Task: estimate the HSE06 ΔSCF on r²SCAN+rVV10 geometries result for fluorinated rutile GeO$_{2}$(110) with terminal and bridging F coverages of 5.6 and 5.6 nm⁻² (remark: its lab check passed, but had no case like this).
Answer: BE(O 1s) relative to E$_{vac}$ for interior atoms ~6 Å beneath the surface (single-line experimental calibration) 539.41 eV